First-principles data

Formula  Symmetry  System  Theory  Remark  Result
TaNi4Zn  No. 216  -  r2SCAN  -  calculated band gap 0.00 eV
ScZr2Al  No. 123  -  r2SCAN  -  average vacancy-set energy 2.09 eV
Ba2Ca3Si2N6  No. 2  -  r2SCAN  -  magnetization M 0.00 μB/atom
cubic perovskite rubidium tantalate  -  -  r2SCAN  -  calculated band gap 2.50 eV
Al6As6O23  No. 6  no spin  r2SCAN  -  atomic volume 9.3 A^3/atom
MgGeN2 (magnesium germanium nitride)  No. 122  -  r2SCAN  -  G-modulus 87 GPa; elastic modulus 222 GPa
CaScHf2ON3  No. 129  -  r2SCAN  -  formation enthalpy -2.29 eV per atom
Na2Sr4(O2)5  No. 15  (100)-oriented surface  r2SCAN  -  surface energy per unit area 0.35 J/m^2
BiMnSbS4  No. 4  -  r²SCAN+rVV10  -  calculated minimum direct band gap 1.42 eV
TbCrSi  No. 62  (101)-oriented surface  r2SCAN  -  electron work function 3.04 eV
K2PdSb2  No. 63  H interstitial  r²SCAN, against HSE06's band edges  -  donor level below the CBM 0.26 eV; acceptor transition level relative to the valence band maximum 0.94 eV; distance of the deepest charge transition level from the closer band edge 0.26 eV; ΔE_form(H_i, q = +1, EF = E_VBM) for a H2 gas reservoir 0.41 eV
CuP2O6 (copper(II) metaphosphate)  No. 15  (100)-oriented surface  r2SCAN  -  ionization potential 7.63 eV
Ho14Si4As13  No. 164  -  r2SCAN  4f moments left out  magnetization M 0.00 μB/atom
K2HgSiO4  I-4  (110) surface  r2SCAN  -  surface energy per unit area 0.62 J/m^2
Rb2Co3Ni6In6Sn5  No. 166  -  r²SCAN+rVV10  -  formation enthalpy -0.17 eV per atom
Lu5Co6Ni5  No. 166  -  r2SCAN  the magnetic order is undecided  maximum local moment m_max 1.85 μB; net magnetization 0.39 T; absolute DOS spin polarization at EF 43 %; min(E_non-FM) − EFM 0.0 meV per magnetic atom